DFT results

At the DD-PBE0 on HSE06 geometries level, a substitutional Ni impurity at the Zr site in monoclinic ZrO2 (charge +2, spin 1, about C1 symmetry, nucleus: Ni with 6 O at 1.84 to 2.00 Å, part of the defect, 1.92 Å from the atom with the most spin) (remark: not checked against measurements; a lower, rearranged state exists) shows an eQV_zz/h for ⁶¹Ni of 12.5 MHz.